1. Li3FeCuH6 (R-3m): r2SCAN nearest neighbours (Fe–H) 1.60 Å, nearest neighbours (Cu–H) 1.94 Å, nearest neighbours (Li–H) 2.05 Å
2. Ho2ReB6 (Pbam): r2SCAN unscreened plasma energy of free electrons 2.36 eV, least unscreened plasma energy over polarisations 1.32 eV, lowest plasmon 19.44 eV, sunlight absorbed by an opaque piece 56 %, daylight through a 10 nm film 31 %, width of hyperbolic range 0.00 eV
3. NaPb2PuCl8 (P2/m): r2SCAN+U electrons per atom (filled shells, Pb 6s) 2.0, band centre from the valence band top (filled shells, Pb 6s) -6.60 eV, electrons per atom (filled shells, Pb 6p) 1.2, electrons per atom (filled shells, Pu 6d) 1.7, electrons per atom (filled shells, Pu 5f) 5.2, band centre from the valence band top (filled shells, Pu 5f) -0.49 eV
4. BaPt3GeSb (Cmcm): r2SCAN unscreened plasma energy of free electrons 3.23 eV, least unscreened plasma energy over polarisations 2.81 eV, lowest plasmon 9.91 eV, sunlight absorbed by an opaque piece 52 %, daylight through a 10 nm film 28 %, width of hyperbolic range 0.00 eV
5. As4Se2S3 (C2/c): r2SCAN+rVV10 field gradient Vzz (Se) -39.4 ×10²¹ V/m², field gradient's asymmetry (Se) 0.50
6. In2Zr2TiS6 (C2/m): r2SCAN plasma frequency 1.39 eV, rms Fermi velocity 2.79 ×10⁵ m/s, resistivity times mean free path 74.2 ×10⁻¹⁶ Ω m², lowest plasma frequency 0.77 eV, highest plasma frequency 1.77 eV, resistivity times mean free path along best axis 47.2 ×10⁻¹⁶ Ω m²
7. Tl3CeBr2Cl6 (P2/m): r2SCAN+rVV10 shifted to the HSE06 gap refractive index at 589 nm (at 31° from a) 2.02, refractive index at 589 nm (along b) 2.32, refractive index at 589 nm (at 31° from c) 2.46
8. Rb2MoF7 (Pmn21): r2SCAN+U shifted to the HSE06 gap calculated onset above band gap 3.00 eV, onset of direct absorption at 10 per μm 5.63 eV, direct absorption at 589 nm 0.00 per μm, efficiency of an ideal solar cell 0.5 μm thick by direct absorption 1.2 %
9. Cu14AuGe (Amm2): r2SCAN states at the Fermi level 0.33 per eV per atom
10. inverse perovskite Sc3InC: r2SCAN shear modulus 89.2 GPa, Young's modulus 208 GPa, Poisson ratio 0.17, density 4.64 g/cm³, hydrostatic bulk modulus 104 GPa, universal anisotropy index 0.00
11. Tl3IClF (P21/m): r2SCAN+rVV10 volume 29.9 Å³ per atom
12. Ti2V5W5 (P3m1): r2SCAN sizes of spin moments (with spin-orbit coupling, Ti) 0.52 μB, net spin moment (with spin-orbit coupling) 4.03 μB per formula unit